| Compound | System | Theory | Remark | Highest filled level relative to the polar Pca21 phase's (aligned at the anions) [eV] | Lowest empty level relative to the polar Pca21 phase's (aligned at the anions) [eV] |
|---|---|---|---|---|---|
| Tb-doped antipolar orthorhombic Pbca ZrO2 with 12.5% Tb on the cation sites and 3.12% charge-compensating O vacancies on the O sites | stress-free, one quasi-random Zr28Tb4O62 cell | HSE06 on r²SCAN+rVV10 geometries | not checked against measurements; a more distorted form of the stress-free polar phase is lower; 4f levels left out | -0.06 | 0.15 |
| monoclinic P21/c HfO2 co-doped with Al (6.25%) and W (3.12%) on the cation sublattice | stress-free, one quasi-random Hf29Al2WO64 cell | HSE06 on r²SCAN+rVV10 geometries | not checked against measurements | 0.07 | -0.12 |